Simulation summary

Compound & System & Theory & Remark & Result \\
\hline
an isolated pair of neutral Os and Tl atoms & lowest electronic state found, head-on collision, by centre-of-mass energy & scalar-relativistic MP2 & not checked against measurements; lacks spin-orbit coupling, which matters here & distance of closest approach (at 100 eV) 1.290 Å \\
free pair of neutral osmium and iridium atoms & lowest-energy electronic solution found, head-on encounter, energy as E$_{CM}$ & scalar-relativistic LDA & not checked against measurements; lacks spin-orbit coupling, which matters here & distance of closest approach (at 1 eV) 1.682 Å; distance of closest approach (at 3 eV) 1.646 Å; distance of closest approach (at 10 eV) 1.555 Å; distance of closest approach (at 30 eV) 1.415 Å; distance of closest approach (at 100 eV) 1.209 Å \\